Within r2SCAN+rVV10, one Ne atom in vitreous ZrSiO$_{4}$ (at one cell's lowest site, centred 2.52 Å from the nearest atom of the undisturbed glass, closest contact Ne to O 2.59 Å, at rest) (remark: a learned potential made the glass) is found to have a Bader topological charge of Ne of -0.03 e, a max. atomic displ. (host atoms) of 0.07 Å and a ΔE$_{strain}$ of the amorphous host of 0.01 eV. Within r2SCAN+rVV10, one Ne atom in vitreous GeSe$_{2}$ (at one cell's lowest site, centred 3.64 Å from the nearest atom of the undisturbed glass, closest contact Ne to Se 3.65 Å, at rest) (remark: a learned potential made the glass) is found to have a Bader topological charge of Ne of -0.02 e, a max. atomic displ. (host atoms) of 0.03 Å and a ΔE$_{strain}$ of the amorphous host of 0.00 eV.